{"compound": "HgGa4P4Se (0001)", "space_group": "R3m", "system": "outermost layer half a plane of Hg, subsurface P, from the bulk band edges", "method": "HSE06", "VBM depth below vacuum [eV]": 4.43}
{"compound": "beta-VO(SO4)", "space_group": "Pnma", "system": "(100) surface, ending in O (out of O3S) over O, V, O2S (out of O3S), O, O and O3S, from the bulk band edges", "method": "r2SCAN+U", "VBM depth below vacuum [eV]": 8.97}